Computed values

monoclinic Zr$_2$GeSi$_3$N$_8$ (space group C2/m); rSCAN (remark: doubtful: it includes the strain energy of another functional's geometry); ΔH$_{mix}$ relative to Ge$_3$Si$_3$N$_8$ (R$\bar{3}$m) and Zr$_3$Si$_3$N$_8$ (R$\bar{3}$m): 70.35 meV atom⁻¹